Crystal & Case & Theory & Remark & Result \\
\hline
ZrO$_{2}$ (polar orthorhombic Pca2₁) doped with Sr on 3.12% of the cation sublattice and charge-balanced by vacancies on 1.56% of O sites & film orientation (111), -1% biaxial strain, Zr$_{31}$SrO$_{63}$ simulation cell, one quasi-random structure & DFT-LDA & not checked against measurements & lattice parameter a 5.201 Å; b lattice parameter 5.004 Å; c lattice parameter 5.036 Å \\
hydroxyl-terminated α-Al$_{2}$O$_{3}$(0001) (15.3 μ-OH/nm²) & band of the C-H stretch of CH bonded to two C (the lower in wavenumber of 2 such; 2 modes per cell) at the reacting site after the step O-H* + Hf(MeCp)2Me(OMe) → O-Hf(MeCp)2(OMe)* + CH4, 1.4 nm² surface cell & r2SCAN+rVV10 & such values missed their lab check in r2SCAN+rVV10; the product may have lower forms & ω$_{harm}$ (lowest mode of the band) 3161 1/cm; highest harmonic frequency in the band 3180 1/cm; harmonic wavenumber for polarization perpendicular to the surface 3176 1/cm; harmonic wavenumber for an electric field parallel to the surface 3170 1/cm \\